We ran DFT-PBEsol on a neutral Ge monovacancy (site 1 of 2) in Ge<sub>2</sub>SiN<sub>4</sub> (space group #9) (28-atom cell) and found that its net spin moment of the cell is 4 μB and its largest spin moment on one atom is 0.479 μB.

We ran DFT-PBE on MnZnSe2 (space group R3m) (remark: not the ground state) and found that its calculated widest gap near the Fermi level is 0.454 eV and its calculated gap between filled and empty levels is 0.454 eV.

We ran DFT-PBEsol on YAl2N3 (space group Cmc21) and found that its volume is 12 Å³ per atom.

When Be2CdZnTe4 (space group Cm) is calculated with DFT-PBEsol, the hole mass (harmonic mean over directions) is 0.273 m_e, the shear modulus (Hill average) is 26.56 GPa and the Young's modulus (Hill average) is 68.06 GPa.